First-principles data

| crystal | case | theory | remark | χ (bulk CBM, two-surface average) [eV] |
|---|---|---|---|---|
| antipolar Pbca Hf0.5Zr0.5O2 (100) slab in vacuum (6 cation layers) | indexed on a 10.0 × 5.2 × 5.1 Å cell, Hf and Zr in alternate planes, with 1 × (O added as a peroxide) on each face per 27 Å² cell | one-shot HSE06 on r²SCAN+rVV10 orbitals and geometries | not checked against measurements; the k-mesh can miss a band edge | 2.88 |